First-principles data

Calculations on CsBiSTe(11-20) (space group R3m) (film thickness 10.9 Å) with sX-LDA (remark: doubtful: it includes the strain energy of another functional's geometry) yield a surface formation energy of 0.38 J/m^2. Calculations on the (100) facet of mercury zinc telluride HgZnTe2 (space group Pna21) (film thickness 7.7 Å) with DFT-r2SCAN yield a surface formation energy of 0.18 J/m^2. With DFT-PBEsol, we obtain for the (010) surface of CaZn2AlSi (space group Imm2) (12.3 Å film) a surface formation energy of 1.09 J/m^2. With BEEF-vdW, we obtain for In4GeS3(100) (space group I4/mmm) (film thickness 13.9 Å) (remark: doubtful: it includes the strain energy of another functional's geometry) a surface formation energy of 0.30 J/m^2. Calculations on the (0001) facet of V-Sn compound VSn2 (space group P6222) (film thickness 7.3 Å) with HSE12 (remark: doubtful: it includes the strain energy of another functional's geometry) yield a surface formation energy of 0.36 J/m^2. Calculations on the (001) facet of Ni-Al compound NiAl12 (space group Im-3) (film thickness 7.5 Å) with DFT-HSE06 (remark: doubtful: it includes the strain energy of another functional's geometry) yield a surface formation energy of 0.95 J/m^2. Calculations on the (001) facet of lanthanum nickel silicide La2Ni3Si2 (space group C2/m) (film thickness 11.9 Å) with DFT-r2SCAN yield a surface formation energy of 1.42 J/m^2. Calculations on the (11-20) surface of BaV2F6 (space group P-31m) (5.5 Å film) with CHGNet 0.3.0 (machine-learned potential) (remark: not the ground state) yield a surface formation energy of 0.44 J/m^2. Calculations on the (110) surface of CoV (space group Pm-3m) (10.1 Å film) with N12 (remark: doubtful: it includes the strain energy of another functional's geometry) yield a surface formation energy of 2.49 J/m^2. With DFT-HSE06, we obtain for stannite Cu2FeSnS4(100) (film thickness 10.8 Å) (remark: not the ground state; doubtful: it includes the strain energy of another functional's geometry) a surface formation energy of 0.94 J/m^2. With DFT-PBEsol, we obtain for the (110) surface of Co2AlSi (space group P4/mmm) (7.6 Å film) a surface formation energy of 2.15 J/m^2. With DFT-r2SCAN, we obtain for the (110) facet of Sr-Ca-Al compound SrCa2Al (space group P4mm) (film thickness 5.4 Å) a surface formation energy of 0.53 J/m^2. With DFT (LDA), we obtain for the (010) facet of titanium tungsten niobium oxide TiW2NbO8 (space group Cmm2) (film thickness 6.9 Å) (remark: doubtful: it includes the strain energy of another functional's geometry) a surface formation energy of 1.50 J/m^2. Calculations on Rb2MgCl2I2(100) (space group I4/mmm) (film thickness 5.1 Å) with mBEEF (remark: doubtful: it includes the strain energy of another functional's geometry) yield a surface formation energy of 0.18 J/m^2. With PET-MAD-S 1.6 (machine-learned potential), we obtain for the (100) facet of Mg-Zn-Al compound MgZn2Al2 (space group I4/mmm) (film thickness 5.8 Å) a surface formation energy of 1.07 J/m^2. Calculations on Ag2Zn2TeO6(010) (space group C2/m) (film thickness 4.6 Å) with MACE-MPA-0 (machine-learned potential) yield a surface formation energy of 0.52 J/m^2.